{"formula": "hexagonal 4H-CaZrO₃", "case": "relaxed to zero stress", "xc": "r²SCAN+rVV10", "remark": "not checked against measurements; the 4H hexagonal cell's phonons weren't tested", "energy above the perovskite phase [meV per formula unit]": 599.3}